Calculated properties

1. Mg4InPSe4 in Cmc21: r²SCAN+rVV10 calculated least direct gap 2.61 eV
2. P4O10 in I-43m: r2SCAN calculated least direct gap 6.75 eV
3. Rb3SmSb2 in Cmce: HSE06 (remark: 4f levels left out) calculated least direct gap 1.69 eV
4. Rb8Ba6Lu6SnTe7O42 in R-3: HSE06 calculated least direct gap 3.22 eV
5. RaTe3 in P-421m: HSE06 calculated least direct gap 1.60 eV, calculated band gap with spin-orbit coupling 1.39 eV
6. PtIn2Se5 in I-4m2: r2SCAN calculated least direct gap 0.97 eV
7. Ti2P4TeSe11 in P1: r²SCANh calculated least direct gap 1.87 eV, calculated band gap with spin-orbit coupling 1.79 eV, density 3.71 g/cm³, energy above competing phases 17 meV/atom
8. AlPO4-20: HSE06 calculated least direct gap 7.49 eV